Relaxed structures from a DFT study of Ag on B's site in Al7BN8 (Cm)

They can include metastable forms and reference structures, such as a clean host or a free molecule. Learned potentials proposed many of the starting structures, and made any amorphous part.

A periodic cell (AgAl42B5N48, charge -3, net moment 1 μB), relaxed in DD-RSH-CAM with forces of up to 0.15 eV/Å left:
96
Lattice="9.7657 0 0.0055 4.8829 -9.1373 0.0027 -0.0177 0 -10.5579" pbc="T T T"
Al 4.853 -3.047 -10.554
Al 4.894 -9.136 -10.548
N 7.993 -9.132 -10.519
Al 5.001 -6.078 -10.549
N 8.006 -3.064 -10.53
Al 9.879 -3.054 -10.536
Al 4.995 -0.009 -10.544
Al 7.382 -7.57 -9.693
N 10.418 -7.602 -9.704
Al 12.264 -7.583 -9.702
Al 2.487 -4.607 -9.663
Al 2.496 -1.554 -9.679
Al 7.373 -1.567 -9.657
N 5.53 -1.547 -9.687
N 5.485 -7.618 -9.639
N 10.362 -4.6 -9.632
N 5.483 -4.541 -9.624
Al 7.37 -4.541 -9.622
N 10.364 -1.513 -9.629
N 8.123 -7.222 -8.087
N 3.236 -1.898 -8.068
Al 4.845 -7.564 -7.873
Al 9.906 -7.568 -7.904
N 12.712 -7.453 -7.857
Al 9.812 -4.568 -7.85
Al 5.017 -1.567 -7.888
Al 9.733 -1.567 -7.863
N 3.017 -4.778 -7.822
Al 4.925 -4.576 -7.846
N 7.901 -4.351 -7.773
N 7.831 -1.692 -7.809
B 12.212 -6.093 -7.05
N 5.086 -9.134 -7.025
Ag 7.361 -9.127 -7.031
N 10.41 -9.133 -6.989
Al 12.331 -9.123 -6.958
N 5.533 -6.09 -6.991
N 10.598 -6.063 -7.008
Al 7.382 -6.005 -6.995
Al 2.507 -3.145 -7.002
N 5.723 -3.074 -6.988
B 7.324 -3.041 -7.017
N 10.421 -3.049 -7
N 12.748 -6.103 -5.511
N 7.889 -3.033 -5.384
Al 4.86 -6.104 -5.258
Al 9.904 -6.091 -5.259
Al 5.001 -3.051 -5.254
Al 9.782 -3.042 -5.273
Al 9.824 -9.133 -5.194
N 12.797 -9.116 -5.158
N 8.012 -6.09 -5.25
N 3.119 -3.072 -5.244
Al 0.022 -0.001 -5.23
N 3.158 -0.005 -4.838
N 5.495 -7.608 -4.352
N 5.511 -4.591 -4.364
Al 7.388 -4.587 -4.37
N 10.396 -4.543 -4.359
Al 7.387 -7.566 -4.276
N 10.424 -7.589 -4.327
Al 12.29 -7.563 -4.294
Al 2.531 -4.611 -4.344
Al 2.503 -1.585 -4.276
N 5.529 -1.55 -4.326
Al 7.376 -1.506 -4.326
N 10.368 -1.544 -4.34
Al 4.916 -7.596 -2.58
Al 9.853 -7.595 -2.571
Al 4.915 -4.59 -2.597
Al 9.864 -4.576 -2.583
Al 4.941 -1.562 -2.57
Al 9.84 -1.506 -2.558
N 7.94 -4.682 -2.535
N 3.01 -4.333 -2.482
N 7.928 -1.431 -2.484
N 12.783 -7.875 -2.427
N 7.931 -7.416 -2.448
N 3.027 -1.681 -2.444
Al 12.314 -6.091 -1.796
N 5.556 -9.119 -1.717
Al 7.397 -9.118 -1.707
N 5.726 -6.081 -1.728
B 7.372 -6.069 -1.708
N 10.455 -6.081 -1.716
N 5.543 -3.079 -1.712
Al 7.381 -3.072 -1.696
B 2.481 -3.036 -1.701
N 10.569 -3.038 -1.723
N 5.69 -0.027 -1.737
B 7.355 -0.041 -1.703
N 7.873 -6.039 -0.18
N 2.973 -3.072 -0.163
N 7.901 -0.03 -0.102
Al 9.773 -6.097 -0.006
N 12.915 -6.082 -0.025

A periodic cell (AgAl42B5N48, charge -4), relaxed in DD-RSH-CAM with forces of up to 0.16 eV/Å left:
96
Lattice="9.7657 0 0.0055 4.8829 -9.1373 0.0027 -0.0177 0 -10.5579" pbc="T T T"
Al 4.881 -9.134 -10.551
N 7.976 -9.128 -10.507
N 7.989 -3.067 -10.521
Al 9.862 -3.046 -10.535
Al 4.977 -0.016 -10.542
Al 7.373 -7.564 -9.691
N 10.407 -7.603 -9.714
Al 12.255 -7.583 -9.738
Al 2.48 -4.608 -9.698
N 5.514 -1.551 -9.676
Al 2.485 -1.546 -9.655
N 5.478 -7.615 -9.64
N 10.353 -4.595 -9.642
N 5.479 -4.545 -9.626
Al 7.363 -4.548 -9.62
Al 7.357 -1.573 -9.642
N 10.352 -1.509 -9.62
N 8.112 -7.222 -8.083
N 3.223 -1.883 -8.04
Al 4.83 -7.558 -7.875
Al 9.899 -7.565 -7.912
N 12.701 -7.459 -7.898
N 3.01 -4.768 -7.862
Al 9.806 -4.565 -7.858
Al 5.007 -1.565 -7.876
Al 9.721 -1.565 -7.856
Al 4.916 -4.581 -7.848
N 7.894 -4.351 -7.771
N 7.821 -1.694 -7.797
B 12.209 -6.09 -7.085
N 5.068 -9.129 -7.023
Ag 7.345 -9.116 -7.013
N 10.406 -9.128 -6.988
Al 12.331 -9.106 -6.951
N 5.524 -6.09 -6.985
N 10.583 -6.06 -7.03
Al 7.372 -6.006 -6.987
Al 2.504 -3.158 -6.991
N 5.715 -3.076 -6.985
B 7.318 -3.04 -7.012
N 10.415 -3.049 -7
N 12.728 -6.105 -5.613
N 7.891 -3.03 -5.381
Al 9.916 -6.09 -5.263
Al 9.787 -3.047 -5.266
Al 4.891 -9.133 -5.221
Al 9.832 -9.127 -5.186
Al 4.823 -6.105 -5.236
N 8.017 -6.092 -5.248
N 3.114 -3.097 -5.23
Al 4.994 -3.057 -5.246
N 12.787 -9.092 -5.144
N 3.162 -0.012 -4.836
N 5.503 -7.616 -4.357
N 5.518 -4.588 -4.366
Al 7.389 -4.589 -4.365
N 10.4 -4.547 -4.359
Al 7.388 -7.571 -4.272
N 10.427 -7.585 -4.326
Al 12.315 -7.49 -4.253
Al 2.559 -4.687 -4.297
Al 2.502 -1.596 -4.269
N 5.524 -1.552 -4.324
Al 7.372 -1.494 -4.321
N 10.363 -1.542 -4.338
Al 4.858 -7.566 -2.595
Al 9.868 -7.599 -2.569
Al 4.861 -4.621 -2.609
Al 9.878 -4.569 -2.582
Al 4.927 -1.573 -2.565
Al 9.823 -1.494 -2.555
N 7.948 -4.686 -2.533
N 7.916 -1.467 -2.481
N 12.748 -7.965 -2.384
N 7.937 -7.416 -2.444
N 2.977 -4.237 -2.436
N 3.016 -1.644 -2.433
Al 12.346 -6.088 -1.903
N 5.538 -9.102 -1.719
Al 7.38 -9.098 -1.702
N 5.742 -6.083 -1.725
B 7.369 -6.074 -1.708
N 10.466 -6.079 -1.725
N 5.528 -3.096 -1.716
Al 7.367 -3.094 -1.695
B 2.474 -2.996 -1.685
N 10.548 -3.014 -1.713
B 7.342 -0.076 -1.688
N 5.669 -0.05 -1.726
N 7.878 -6.04 -0.178
N 12.909 -6.082 -0.067
N 2.964 -3.044 -0.141
N 7.889 -0.055 -0.083
Al 5.009 -6.079 -0.003
Al 9.779 -6.094 -0.023
Al 4.861 -3.05 0.001

A periodic cell (AgAl42B5N48), relaxed in DD-RSH-CAM with forces of up to 0.10 eV/Å left:
96
Lattice="9.7657 0 0.0055 4.8829 -9.1373 0.0027 -0.0177 0 -10.5579" pbc="T T T"
Al 5.006 -6.074 -10.544
N 12.903 -6.091 -10.532
Al 9.888 -3.064 -10.54
N 8.02 -3.045 -10.536
N 3.126 0 -10.525
Al 5.011 0.001 -10.545
Al 7.371 -7.568 -9.737
N 10.418 -7.591 -9.678
Al 12.274 -7.592 -9.677
Al 2.486 -1.568 -9.742
N 5.534 -1.545 -9.682
Al 7.389 -1.545 -9.68
N 5.486 -7.627 -9.643
Al 2.488 -4.615 -9.637
N 10.368 -4.599 -9.618
N 5.485 -4.537 -9.621
Al 7.371 -4.52 -9.633
N 10.367 -1.509 -9.64
N 8.054 -7.246 -8.074
N 3.17 -1.891 -8.08
Al 4.906 -7.551 -7.885
Al 9.878 -7.523 -7.918
Al 4.996 -1.615 -7.922
Al 9.786 -1.587 -7.882
N 12.757 -7.517 -7.8
N 3.03 -4.802 -7.78
Al 4.939 -4.579 -7.849
Al 9.822 -4.558 -7.845
N 7.912 -4.334 -7.777
N 7.867 -1.621 -7.802
N 5.539 -6.087 -6.99
N 10.615 -6.075 -6.991
B 12.225 -6.091 -6.988
Al 7.378 -5.964 -6.985
Al 2.494 -3.173 -6.988
N 5.732 -3.062 -6.995
B 7.341 -3.043 -6.995
N 10.422 -3.049 -6.987
N 0.602 0 -7.01
Ag 2.678 -0.003 -7.031
N 5.337 -0.001 -6.993
Al 7.32 0 -6.971
N 12.762 -6.099 -5.394
N 7.879 -3.036 -5.396
Al 4.887 -6.089 -5.273
N 8.013 -6.089 -5.252
N 3.13 -3.046 -5.255
Al 5.014 -3.044 -5.252
Al 9.769 -3.048 -5.269
Al 9.897 -6.092 -5.248
Al 0.092 0.001 -5.188
N 7.973 0 -5.247
Al 4.897 0.001 -5.148
N 7.955 -9.135 -4.857
Al 2.504 -4.551 -4.367
N 5.506 -4.592 -4.362
Al 7.387 -4.584 -4.365
N 10.39 -4.544 -4.359
N 5.482 -7.58 -4.335
N 10.415 -7.609 -4.33
Al 12.276 -7.629 -4.342
Al 7.368 -7.523 -4.251
Al 2.486 -1.611 -4.253
N 10.365 -1.556 -4.333
N 5.533 -1.527 -4.333
Al 7.394 -1.507 -4.345
Al 4.963 -7.618 -2.553
Al 9.851 -7.584 -2.559
Al 4.969 -4.56 -2.584
Al 9.852 -4.577 -2.581
Al 4.968 -1.552 -2.562
Al 9.847 -1.518 -2.551
N 12.816 -7.75 -2.503
N 7.937 -4.672 -2.537
N 3.055 -4.465 -2.54
N 3.048 -1.713 -2.451
N 7.935 -1.387 -2.505
N 7.932 -7.422 -2.448
Al 7.411 -9.136 -1.708
N 5.716 -6.079 -1.733
B 7.368 -6.064 -1.707
N 10.448 -6.076 -1.708
Al 12.282 -6.09 -1.697
B 2.485 -3.072 -1.709
N 5.565 -3.06 -1.712
N 10.598 -3.057 -1.73
Al 7.399 -3.046 -1.7
N 0.689 0.001 -1.72
N 5.714 0.001 -1.744
B 7.357 0 -1.724
N 7.871 -6.033 -0.178
N 2.989 -3.104 -0.182
N 7.899 0 -0.139
Al 4.908 -9.136 -0.004
Al 9.771 -6.085 -0.003
Al 4.888 -3.052 -0.007

A periodic cell (AgAl42B5N48), relaxed in DD-RSH-CAM:
96
Lattice="9.7657 0 0.0055 4.8829 -9.1373 0.0027 -0.0177 0 -10.5579" pbc="T T T"
Al 0.013 -0.001 -10.551
N 8.007 -9.136 -10.507
Al 5.009 -6.076 -10.54
N 12.906 -6.091 -10.536
Al 9.891 -3.06 -10.538
N 8.022 -3.047 -10.538
Al 5.012 0 -10.538
Al 7.379 -7.566 -9.709
N 10.416 -7.589 -9.684
Al 12.268 -7.588 -9.675
Al 2.495 -1.57 -9.715
N 5.533 -1.548 -9.686
Al 7.385 -1.548 -9.678
N 5.492 -7.625 -9.637
Al 2.489 -4.62 -9.636
N 10.369 -4.598 -9.62
N 5.487 -4.537 -9.623
Al 7.372 -4.519 -9.633
N 10.375 -1.513 -9.634
N 8.087 -7.25 -8.044
N 3.199 -1.885 -8.048
Al 4.872 -7.55 -7.884
Al 9.906 -7.541 -7.905
Al 5.022 -1.594 -7.908
Al 9.753 -1.588 -7.881
N 12.741 -7.493 -7.808
N 3.029 -4.798 -7.78
Al 4.94 -4.579 -7.849
Al 9.821 -4.56 -7.845
N 7.91 -4.338 -7.776
N 7.855 -1.645 -7.812
Ag 2.586 0 -7.139
N 5.539 -6.09 -6.991
N 10.615 -6.066 -6.987
B 12.218 -6.088 -7.002
Al 7.378 -5.968 -6.989
Al 2.493 -3.17 -6.991
N 5.73 -3.069 -6.991
B 7.333 -3.048 -7.008
N 10.421 -3.047 -6.989
N 0.412 -0.001 -7.012
N 5.449 0 -7.003
Al 7.355 -0.001 -6.985
N 12.763 -6.104 -5.39
N 7.879 -3.033 -5.392
Al 4.885 -6.091 -5.277
N 8.011 -6.085 -5.251
Al 9.896 -6.084 -5.251
N 3.128 -3.051 -5.254
Al 5.014 -3.052 -5.254
Al 9.768 -3.046 -5.274
Al 9.871 -9.136 -5.204
Al 0.04 0 -5.198
N 7.94 0.001 -5.229
N 8.016 -9.136 -4.859
Al 2.507 -4.56 -4.369
N 5.51 -4.597 -4.359
Al 7.389 -4.576 -4.366
N 10.393 -4.539 -4.356
N 5.491 -7.592 -4.345
N 10.408 -7.604 -4.33
Al 12.27 -7.624 -4.336
Al 2.478 -1.642 -4.253
N 5.524 -1.531 -4.333
Al 7.387 -1.511 -4.339
N 10.374 -1.544 -4.341
Al 7.361 -7.493 -4.248
Al 4.965 -7.623 -2.555
Al 9.861 -7.589 -2.557
Al 4.971 -4.56 -2.583
Al 9.853 -4.576 -2.581
Al 4.977 -1.546 -2.56
Al 9.847 -1.513 -2.552
N 12.82 -7.746 -2.5
N 7.939 -7.445 -2.454
N 7.937 -4.677 -2.536
N 3.056 -4.46 -2.539
N 3.055 -1.692 -2.458
N 7.937 -1.39 -2.503
N 5.571 -9.136 -1.71
N 10.602 -9.136 -1.737
N 5.717 -6.083 -1.735
B 7.366 -6.066 -1.7
N 10.447 -6.076 -1.71
Al 12.282 -6.086 -1.696
B 2.484 -3.072 -1.703
N 5.565 -3.058 -1.713
Al 7.4 -3.05 -1.698
N 10.6 -3.052 -1.733
Al 2.524 0.001 -1.688
B 7.363 0 -1.717
N 7.871 -6.039 -0.18
N 2.987 -3.099 -0.183
N 7.902 0.001 -0.137
Al 9.773 -6.086 0
Al 4.89 -3.051 -0.004

A periodic cell (AgAl42B5N48, charge +1, net moment 1 μB), relaxed in DD-RSH-CAM:
96
Lattice="9.7657 0 0.0055 4.8829 -9.1373 0.0027 -0.0177 0 -10.5579" pbc="T T T"
Al 9.898 -9.136 -10.542
Al 5.005 -6.075 -10.541
N 12.905 -6.093 -10.538
Al 9.886 -3.063 -10.541
N 8.022 -3.046 -10.541
N 3.124 0 -10.513
Al 7.354 -7.577 -9.753
Al 2.469 -1.567 -9.776
N 10.41 -7.587 -9.681
Al 12.27 -7.589 -9.682
N 5.53 -1.55 -9.688
Al 7.389 -1.548 -9.689
N 5.486 -7.629 -9.633
Al 2.487 -4.626 -9.646
N 10.372 -4.597 -9.62
N 5.488 -4.538 -9.623
Al 7.369 -4.513 -9.64
N 10.369 -1.509 -9.633
N 8.098 -7.259 -8.056
N 3.223 -1.91 -8.088
Al 4.869 -7.565 -7.877
Al 9.963 -7.541 -7.901
Al 4.947 -4.593 -7.853
Al 9.828 -4.548 -7.85
Al 5.091 -1.597 -7.909
Al 9.751 -1.573 -7.877
N 12.728 -7.497 -7.805
N 3.036 -4.788 -7.792
N 7.919 -4.356 -7.784
N 7.839 -1.646 -7.808
N 5.541 -6.102 -6.993
N 10.612 -6.056 -6.985
B 12.219 -6.086 -6.99
Al 7.366 -5.948 -6.963
Al 2.48 -3.202 -6.97
N 5.729 -3.081 -6.991
B 7.338 -3.053 -6.995
N 10.423 -3.035 -6.992
N 0.471 -0.001 -7.011
Ag 2.605 -0.009 -7.04
N 5.408 -0.003 -6.994
Al 7.358 -0.001 -6.97
N 12.76 -6.094 -5.398
N 7.877 -3.039 -5.399
Al 4.884 -6.093 -5.273
N 3.127 -3.039 -5.258
Al 9.765 -3.04 -5.27
Al 4.929 -9.134 -5.201
Al 9.854 -9.132 -5.174
N 12.822 -9.135 -5.225
N 8.011 -6.09 -5.248
Al 9.897 -6.08 -5.243
Al 5.015 -3.052 -5.248
N 8 -9.127 -4.874
Al 2.504 -4.552 -4.363
N 5.506 -4.598 -4.36
Al 7.386 -4.58 -4.358
N 10.39 -4.533 -4.357
N 5.483 -7.588 -4.341
N 10.41 -7.598 -4.329
Al 12.271 -7.621 -4.334
Al 2.47 -1.627 -4.251
N 5.524 -1.531 -4.333
Al 7.387 -1.51 -4.337
N 10.366 -1.543 -4.339
Al 7.355 -7.501 -4.24
Al 4.961 -7.622 -2.554
Al 9.859 -7.583 -2.558
Al 4.972 -4.56 -2.582
Al 9.853 -4.573 -2.579
Al 4.975 -1.548 -2.561
Al 9.844 -1.51 -2.552
N 12.817 -7.745 -2.5
N 7.936 -4.682 -2.529
N 3.054 -4.454 -2.536
N 3.053 -1.69 -2.46
N 7.935 -1.39 -2.503
N 7.938 -7.439 -2.449
N 5.57 -9.135 -1.708
Al 7.405 -9.133 -1.702
N 10.598 -9.134 -1.739
N 5.721 -6.082 -1.731
B 7.361 -6.062 -1.705
N 10.447 -6.073 -1.711
Al 12.28 -6.088 -1.699
B 2.478 -3.08 -1.714
N 5.565 -3.059 -1.716
Al 7.398 -3.048 -1.702
N 10.605 -3.05 -1.73
B 7.357 0.001 -1.724
N 7.876 -6.038 -0.16
N 2.994 -3.104 -0.175
N 7.894 0.001 -0.137
Al 4.901 -9.136 0.002
Al 9.778 -6.079 -0.007
Al 4.896 -3.057 -0.013

A periodic cell (AgAl42B5N48, charge +1, net moment 3 μB), relaxed in DD-RSH-CAM:
96
Lattice="9.7657 0 0.0055 4.8829 -9.1373 0.0027 -0.0177 0 -10.5579" pbc="T T T"
Al -0.001 -0.002 -10.557
N 8.004 -9.135 -10.518
Al 5.009 -6.074 -10.541
N 12.909 -6.091 -10.54
Al 9.889 -3.063 -10.541
N 8.024 -3.046 -10.541
Al 5.012 0.001 -10.546
Al 7.358 -7.578 -9.759
Al 2.476 -1.557 -9.759
N 10.412 -7.588 -9.684
Al 12.269 -7.586 -9.687
Al 7.383 -1.551 -9.69
N 5.526 -1.549 -9.686
N 5.489 -7.63 -9.634
Al 2.488 -4.626 -9.647
N 10.374 -4.597 -9.621
N 5.491 -4.537 -9.624
Al 7.372 -4.514 -9.643
N 10.372 -1.51 -9.63
N 8.106 -7.277 -8.058
N 3.216 -1.848 -8.052
Al 4.857 -7.552 -7.885
Al 9.978 -7.55 -7.899
Al 4.95 -4.59 -7.853
Al 9.832 -4.549 -7.851
Al 5.088 -1.58 -7.901
Al 9.736 -1.583 -7.882
N 12.727 -7.482 -7.811
N 3.038 -4.774 -7.793
N 7.921 -4.359 -7.788
N 7.837 -1.651 -7.813
Ag 7.447 -9.133 -7.028
N 10.338 -9.133 -6.989
Al 12.255 -9.135 -6.967
N 5.544 -6.103 -6.995
N 10.613 -6.054 -6.987
B 12.219 -6.079 -6.994
Al 7.369 -5.949 -6.966
Al 2.484 -3.18 -6.967
N 5.725 -3.079 -6.992
B 7.331 -3.05 -6.998
N 10.423 -3.033 -6.994
N 0.404 0 -7.012
N 12.76 -6.098 -5.397
N 7.875 -3.041 -5.401
Al 4.884 -6.096 -5.274
N 8.009 -6.096 -5.252
N 3.126 -3.045 -5.252
Al 9.764 -3.043 -5.272
Al 9.897 -6.083 -5.245
Al 5.013 -3.056 -5.247
Al 0.034 -0.001 -5.192
Al 4.984 0 -5.189
N 7.937 0 -5.219
N 3.124 -0.002 -4.898
Al 2.504 -4.556 -4.363
N 5.507 -4.603 -4.361
Al 7.387 -4.583 -4.359
N 10.389 -4.536 -4.358
N 5.488 -7.594 -4.342
N 10.407 -7.601 -4.33
Al 12.267 -7.623 -4.332
N 5.524 -1.536 -4.333
Al 7.383 -1.515 -4.335
N 10.368 -1.546 -4.339
Al 7.359 -7.506 -4.243
Al 2.475 -1.632 -4.249
Al 4.964 -7.624 -2.554
Al 9.86 -7.588 -2.558
Al 4.974 -4.56 -2.583
Al 9.855 -4.577 -2.58
Al 4.976 -1.549 -2.562
Al 9.846 -1.514 -2.551
N 12.82 -7.745 -2.499
N 7.938 -7.444 -2.45
N 7.938 -4.684 -2.531
N 3.055 -4.453 -2.533
N 3.054 -1.693 -2.458
N 7.937 -1.391 -2.502
N 5.721 -6.085 -1.732
B 7.361 -6.063 -1.708
N 10.447 -6.077 -1.711
Al 12.28 -6.088 -1.699
B 2.48 -3.078 -1.709
N 5.566 -3.059 -1.715
N 10.606 -3.052 -1.73
Al 7.4 -3.05 -1.703
N 0.687 0 -1.709
Al 2.523 -0.002 -1.708
N 5.717 0.001 -1.741
B 7.357 0 -1.724
N 7.878 -6.04 -0.163
N 2.994 -3.099 -0.165
N 7.894 0 -0.136
Al 9.78 -6.08 -0.007
Al 4.896 -3.056 -0.012
